Computed values

| crystal | space group | system | functional | remark | result |
|---|---|---|---|---|---|
| ion-pair production in the gas phase (e + C2N2 → N⁺ + NCC⁻ + e) | - | parent molecule: cyanogen | r2SCAN-D4//ωB97X-D3(BJ) | not checked against measurements | thermochemical threshold energy at 0 K 20.21 eV |
| low-density non-crystalline InGaZnO4 (mass density 5.24 g/cm³) | - | O atom (bonded to 1 In, 1 Ga and 2 Zn; 3.99 Å from the defect) at interstitial H (charge -1; as a hydroxyl; nearest metals Zn at 2.5 Å, In at 2.7 Å, Zn at 2.7 Å, Ga at 3.0 Å and Zn at 3.2 Å) | HSE06 on r2SCAN geometries | such values missed their lab check; a learned potential made the glass; metals trap two of the electrons, and in HSE06 such forms are almost never as stable as charge +1; includes a lasting rearrangement of the glass | quadrupole coupling C_Q of ¹⁷O 2.07 MHz |
| clean Si(001)-2×1 | - | reaction PH3(g) → PH2* + H* (dissociative adsorption; PH2 goes to the Si atom and H to the Sb atom) at the two atoms of one dimer (bare Si and bare Sb), 2.36 nm² cell | r2SCAN+rVV10 | - | length of the new P-Si bond in the product 2.27 Å; length of the new H-Sb bond in the product 1.70 Å |
| Ag substituting for Si at the (011) twin boundary in C54 TiSi2 | - | 0.88 solute atoms per nm², with a the shortest axis and c the longest | r2SCAN + Landauer transport | this method missed its lab check on pure metals' clean boundaries; may not be converged | specific resistance added to the clean boundary's 0.321 fΩ m²; specific resistance 1.15 fΩ m²; mean electron reflection probability 41.3 %; Landauer conductance per area 0.3595 ×10¹⁵ S/m² |
| hydrogenated amorphous silicon carbonitride (SiCN:H) with 21% H (modelled as Si46N32C26H28) | - | reaction Si-H + H2O → Si-OH + H2 of one molecule with one Si-H bond, at one 1.46 Å bond picked as typical, with the attacked Si bonded to 1 H and 3 N, and the leaving H to 1 Si | PBE0-D3(BJ) on r2SCAN+rVV10 geometries | the same calculation in r2SCAN+rVV10 missed its lab check on reaction energies; the glass is a bond-switching model; this glass's gap and easiest reactions may be those of defects | reaction energy (from the free gas and the empty glass, with the by-product removed to the gas, negative if favourable) -0.70 eV |
| fluorine substituting for oxygen in amorphous gallium zinc oxide with Ga:Zn = 1:2 | - | n-type limit (E_F at the CBM), chemical potentials set by ½F2 and ½O2, original first shell of the O site: Ga at 1.89 Å, Zn at 1.96, 2.01 and 2.02 Å | HSE06 (relaxed in HSE06) | a learned potential made the glass; not checked against measurements; one site in one model | formation energy (charge +1) -0.68 eV |
| amorphous oxide with a metal composition of In:Ga:Zn = 2:2:1 | - | In atom (bonded to 5 O; 2.74 Å from the defect) at interstitial H (charge +1; as a hydroxyl; nearest metals Ga at 2.5 Å, In at 2.7 Å, Ga at 2.8 Å, Zn at 2.8 Å and In at 2.9 Å) | DFT (r2SCAN) | not checked against measurements; a learned potential made the glass; without the cell's charged background, about 0.2 eV higher per unit of positive charge; with the core hole its sign may differ | initial-state In 1s binding-energy shift (relative to its element's mean in the defect-free film) 0.04 eV; initial-state In 1s binding-energy shift (relative to the same atom without the defect) -0.15 eV |
| amorphous SiOC (9 at.% C, no H, modeled as Si42C10O64) | - | one H2 molecule, at one cell's lowest site, centred 3 Å from the nearest atom of the undisturbed glass, closest contacts H to O 2.71 Å and H to O 2.94 Å, at rest | r2SCAN+rVV10 | the glass is a bond-switching model | Bader charge of the molecule 0.00 e; bond length in the molecule 0.747 Å; largest displacement of an atom of the glass 0.01 Å; strain energy of the glass 0.00 eV |
| α-quartz SiO2(0001) with a silanol number of 9.7 OH/nm² (all geminal) | - | etch step (*O)2Si(OH)2 + HCOOH(g) → (*O)Si(OCHO)(OH)2 + *OH (HCOOH breaking the Si-O back bond), 1.44 nm² surface cell | r2SCAN+rVV10 | this method missed its lab check on barriers | activation barrier (from the adsorbed state) 2.11 eV; transition-state energy (relative to the separated reactants) 1.50 eV; reverse barrier 0.48 eV |
| Pca2_1 HfO2:Zr (75% of cation sites) with the dopants placed in successive adjacent cation planes perpendicular to the polar phase's c axis | - | unstressed Zr24Hf8O64 supercell, single-domain, long axis labelled 1, positive 3 along the polarization relative to the fluorite parent phase | DFT (LDA) | not checked against measurements | piezoelectric constant e33 -1.69 C/m²; piezoelectric constant e31 -1.22 C/m²; piezoelectric constant e32 -1.61 C/m²; piezoelectric constant e15 -0.18 C/m²; piezoelectric constant e24 0.76 C/m² |
| MgO | Fm-3m | N on O's site next to Na on Mg's site, charge +3, C1 symmetry, atom: the defect's N, with 2 O, 3 Mg and 1 Na as neighbours | DFT (r2SCAN) | - | on-site force constant (stiffest axis, with all other atoms held) 31.7 eV/Å²; on-site force constant (middle axis, with all other atoms held) 21.3 eV/Å²; on-site force constant (softest axis, with all other atoms held) 16.9 eV/Å² |
| elementary step N2H4(ad) → NH2NH(ad) + H(ad) on acac-modified Ru(0001) (ligand density 1.9 nm⁻²) | - | 1.59 nm² cell, acac: acetylacetonate | rev-vdW-DF2 | this method missed its lab check on clean surfaces' barriers; the barrier may be far too high, as the path may not begin at the reactant's lowest pose; any barrier to entering the layer is left out | energy of the transition state relative to the gas-phase reactant -0.84 eV |
| Si–O bond cleavage by aqueous HF2⁻ at Si(OH)2-O in the Si(OH)2O(SiH2O)2 ring (a cluster model of strained SiO2) | - | 3 additional explicit water molecules, 1 M etchant, associative mechanism | ωB97M-V/SMD//B3LYP-D4 | this method missed its lab check | Gibbs energy of the reactant complex relative to the separated reactants (25 °C) 14.4 kJ/mol; Gibbs energy of the first transition state relative to the separated reactants (Si-F forms, 25 °C) 38.4 kJ/mol; Gibbs energy of the intermediate relative to the separated reactants (adduct, 25 °C) 28.0 kJ/mol; Gibbs energy of the second transition state relative to the separated reactants (Si-O breaks and H transfer, 25 °C) 32.3 kJ/mol; Gibbs energy of the product complex relative to the separated reactants (25 °C) -5.5 kJ/mol |
| silicon | - | defect pair of a substitutional carbon atom and a substitutional platinum atom, 0 charge state, C_3v configuration | RPBE at r2SCAN's lattice | - | mean distance from C to 3 Si neighbours (for the defect's C, 64-site cell, one k-point) 1.972 Å |
| polar orthorhombic (Pca21) Hf0.5Zr0.5O2 with Ti on 18.8% of the cation sites | - | stress-free, one quasi-random Hf13Zr13Ti6O64 cell, uniform polarization reversal with oxygen crossing the cation planes, through Pbcm | r2SCAN+rVV10 | - | mean travel of the anions relative to the cations 0.720 Å; effective charge of an anion over its travel -2.03 e |
| nickel disilicide | - | A-type step on the (111) surface, fluorite phase, monolayer step from vicinal (112), unreconstructed 8.8 Å terraces topped by an intact Si-Ni-Si triple layer, edge termination ranked second in stability by PBEsol at the middle of the chemical potential range, its most undercoordinated atom Si with 5 neighbors, 1 extra Si per repeat unit beyond bulk and terraces | DFT-PBEsol | the same calculation in r2SCAN+rVV10 missed its lab check | step formation energy per period (chemical potentials midway between the pure elements' limits) 933 meV; step formation energy per length (chemical potentials midway between the pure elements' limits) 244.8 meV/Å; step formation energy per period (Ni-rich, at pure Ni's chemical potential) 1272 meV; step formation energy per period (Si-rich, at pure Si's chemical potential) 595 meV |
| gaseous AlF2I⁺ | - | doublet, cation of: difluoroiodoaluminium | ωB97X-D3(BJ) | - | harmonic wavenumber (mode 1 of 6 in ascending order) 88 cm-1; harmonic wavenumber (mode 2 of 6 in ascending order) 156 cm-1; harmonic wavenumber (mode 3 of 6 in ascending order) 206 cm-1; harmonic wavenumber (mode 4 of 6 in ascending order) 323 cm-1; harmonic wavenumber (mode 5 of 6 in ascending order) 779 cm-1; harmonic wavenumber (mode 6 of 6 in ascending order) 1065 cm-1 |
| amorphous Si3N4 with 4.3 NH2 and 4.3 NH per nm² | - | tricarbonyl(trimethylenemethane)ruthenium adsorbed on a full inhibitor layer of acetylacetone (enol) (bound by Hacac + NH2* → C5H7O2* + NH3; 3.4 per nm²), less one molecule per cell,, 1.16 nm² cell | transition-state theory on optB88-vdW//r2SCAN+rVV10 | not checked against measurements; one patch of a glass that a learned potential made; the slab has a lower form; with estimated vibrations | Arrhenius activation energy of molecular desorption (250 °C) 0.79 eV; log10 of the rate constant of molecular desorption in s⁻¹ (150 °C) 8.1; log10 of the rate constant of molecular desorption in s⁻¹ (250 °C) 9.9; log10 of the rate constant of molecular desorption in s⁻¹ (350 °C) 11.1 |
| chlorine–nickel neutral-atom pair in isolation | - | lowest state found, classical two-body scattering using the repulsive portion of V(R), COM collision energy | scalar-relativistic Hartree-Fock | not checked against measurements | momentum-transfer cross section (at 100 eV) 3.01 Å²; momentum-transfer cross section (at 300 eV) 1.78 Å²; momentum-transfer cross section (at 1000 eV) 0.948 Å²; momentum-transfer cross section (at 3000 eV) 0.449 Å² |
| aluminum replacing one silicon atom in the topmost atomic plane of the cobalt/silicon-terminated (110) surface of CoSi2 | - | - | r2SCAN+rVV10 on rescaled rev-vdW-DF2 geometries | the same calculation in rev-vdW-DF2 missed its lab check on pure metals | substitution energy (Al taken from solid Al, Si returned to solid Si) 0.06 eV; segregation energy (from the like site 3.8 Å deep, negative if this site is favored) -0.10 eV |
| gas-phase dissociative ionization e⁻ + Hmmp → CH3OCH2C(CH3)OH + CH3⁺ + 2 e⁻ | - | parent molecule: 1-methoxy-2-methyl-2-propanol | B2GP-PLYP-D3(BJ)//ωB97X-D3(BJ) | this method's mean absolute error is over its lab check's limit | thermochemical threshold energy at 0 K 13.30 eV |
| a free-standing (111) film of 5 cation layers cut from polar orthorhombic (Pca21) HfO2 | - | polar axis c, at +3% biaxial strain, with 1 × (OH⁻ added on the positive face and H⁺ added on the negative face) per 48 Å² cell | one-shot HSE06 on r2SCAN+rVV10 orbitals and geometries | not checked against measurements | surface energy (mean of both faces, relative to the equally strained crystal and free H2O at 0 K) 1.11 J/m2; energy relative to the bulk monoclinic (P21/c) phase without strain and free H2O at 0 K 460.0 meV per cation; energy of the equally strained crystal that it was cut from relative to the bulk monoclinic (P21/c) phase without strain 130.6 meV per cation; energy change from the bare film (per pair of charges put on the faces, taking up H2O, negative if favorable) -1.792 eV |
| HCl_ads on tungsten (110) | - | - | rev-vdW-DF2 | - | zero-point energy change on adsorption 0.03 eV; net Bader charge on the adsorbate -0.01 e; work function change on adsorption (one adsorbate per 1.14 nm²) -0.44 eV; highest harmonic wavenumber of the adsorbate 2636 cm-1 |
| amorphous oxide with a metal composition of In:Ga:Zn = 3:1:2 | - | O atom (bonded to 3 In and 1 Zn at 2.02 to 2.26 Å) (the 3rd highest in coupling of 3 such), defect-free, melt-quenched sample 4 | LAK on r2SCAN geometries | such values missed their lab check; a learned potential made the glass | quadrupole coupling C_Q of ¹⁷O -1.94 MHz |